First-principles data

FeZn₃ in P6₃/mmc | a learned potential, harmonic, on a structure that the potential relaxed and DFT didn't | lowest optical phonon at Γ (negative if imaginary) by a learned potential: 103 cm⁻¹ | highest phonon at Γ without the LO shift by a learned potential: 241 cm⁻¹ | lowest phonon among the waves that double the cell (negative if imaginary) by a learned potential: 73 cm⁻¹ | most imaginary phonon (negative, or 0 if there is none) by a learned potential: 0 cm⁻¹ | top of the phonon spectrum by a learned potential: 242 cm⁻¹ | mean phonon frequency by a learned potential: 153 cm⁻¹